First-principles data

A 2D sheet of MgHgCl₄ was studied in PBE+D3, where its theoretical minimum direct band gap equals 2.896 eV. Within HSE06, a 2D sheet of B₂PN (-0.8% uniaxial strain along the shortest lattice vector) is found to have a theoretical minimum direct band gap of 2.712 eV. Within PBE0@PBE, Cs2InBiBrCl5 in I4mm (-2.25% uniaxial strain along [001], other dimensions held) is found to have a theoretical minimum direct band gap of 2.353 eV. Within PBE, LiAgCl₂ in R3̄m, #166 (uniaxial strain ε = -1% along [0001]) is found to have a theoretical minimum direct band gap of 2.887 eV.